* GaBr [Cmcm]: hybrid DFT (HSE06) calculated min. direct gap 1.95 eV
* In2Cu2TeS3 [C2, no. 5]: hybrid DFT (HSE06) calculated min. direct gap 1.07 eV